SevenNet-0 (machine-learned potential) predicts that YCo$_2$Si (space group Cmcm) has an average volume per atom of 15.6 Å3/atom.